First-principles data

crystalline AgAl gate electrode on a-Al2O3, interfacial oxygen 2 nm⁻² by r²SCAN (remark: a learned potential made the glass) → Φm of the separated electrode 4.609 eV, unrelaxed work of adhesion 2.014 J m-2
crystalline ScZrC2 on amorphous HfO2 with 7 O/nm² between them by r²SCAN (remark: a learned potential made the glass) → Φm of the separated electrode 5.434 eV
crystalline Ir3Zr gate electrode on a-ZrO2, interfacial oxygen 7 nm⁻² by r²SCAN (remark: a learned potential made the glass) → Φm of the separated electrode 4.818 eV, unrelaxed work of adhesion 4.221 J m-2
crystalline W3HfN4 gate electrode on a-Al2O3, interfacial oxygen 4.5 nm⁻² by r²SCAN (remark: a learned potential made the glass) → Φm of the separated electrode 5.594 eV
AgNi gate electrode on a-HfO2 by r²SCAN (remark: a learned potential made the glass) → Φm of the separated electrode 4.243 eV, unrelaxed work of adhesion 0.786 J m-2
Pt3Zr gate electrode on a-ZrO2 by r²SCAN (remark: a learned potential made the glass) → Φm of the separated electrode 4.321 eV, unrelaxed work of adhesion 2.246 J m-2
crystalline NbYN2 gate electrode on a-Al2O3 by r²SCAN (remark: a learned potential made the glass) → Φm of the separated electrode 2.414 eV, unrelaxed work of adhesion 1.722 J m-2
crystalline NbZrC2 on amorphous HfO2 by r²SCAN (remark: a learned potential made the glass) → Φm of the separated electrode 3.311 eV, unrelaxed work of adhesion 1.782 J m-2
crystalline NbWC2 on amorphous ZrO2 by r²SCAN (remark: a learned potential made the glass) → Φm of the separated electrode 3.856 eV, unrelaxed work of adhesion 1.508 J m-2
crystalline MoVN2 on amorphous Al2O3 by r²SCAN (remark: a learned potential made the glass) → Φm of the separated electrode 3.583 eV, unrelaxed work of adhesion 1.437 J m-2
largely disordered AlIr gate electrode on a-ZrO2, interfacial oxygen 2 nm⁻² by r²SCAN (remark: a learned potential made the glass) → Φm of the separated electrode 4.887 eV, unrelaxed work of adhesion 4.222 J m-2
Sr gate electrode on a-HfO2 by r²SCAN (remark: a learned potential made the glass) → Φm of the separated electrode 2.540 eV
largely disordered BaTa gate electrode on a-Al2O3, interfacial oxygen 2 nm⁻² by r²SCAN (remark: a learned potential made the glass) → Φm of the separated electrode 2.625 eV, unrelaxed work of adhesion 2.831 J m-2
largely disordered NiY gate electrode on a-ZrO2, interfacial oxygen 2 nm⁻² by r²SCAN (remark: a learned potential made the glass) → Φm of the separated electrode 2.980 eV, unrelaxed work of adhesion 3.784 J m-2
crystalline Nb3Ta gate electrode on a-ZrO2 by r²SCAN (remark: a learned potential made the glass) → Φm of the separated electrode 3.760 eV, unrelaxed work of adhesion 3.327 J m-2
crystalline Hf3MoN4 gate electrode on a-ZrO2, interfacial oxygen 7 nm⁻² by r²SCAN (remark: a learned potential made the glass) → Φm of the separated electrode 5.479 eV